| Formula | Symmetry | Case | Theory | Remark | Result |
|---|---|---|---|---|---|
| inverse Heusler Ti2FeGa | F-43m | -1.2% uniaxial strain along [111] | r2SCAN meta-GGA | - | D(E) averaged from about 0.2 eV below to about 0.2 eV above EF 1.613 states/eV per atom; mean Fermi speed 1.518 10⁵ m/s; E_strain 0.675 meV atom⁻¹; applied uniaxial stress (σ > 0 for tension) -1.469 GPa |
| Ce2N2Cl5 | Cmmm, #65 | at 1 GPa | OFR2 | doubtful | D(E) averaged from about 0.2 eV below to about 0.2 eV above EF 1.148 states/eV per atom |
| Zr5Ni2Au | P-4m2 | - | DFT (PBEsol) | - | D(E) averaged from about 0.2 eV below to about 0.2 eV above EF 0.836 states/eV per atom |
| Ag6ZnGa | P-6m2, #187 | at 9 GPa | r2SCAN meta-GGA | doubtful: the k-mesh, or the interpolation on it, may be too coarse | D(E) averaged from about 0.2 eV below to about 0.2 eV above EF 0.263 states/eV per atom |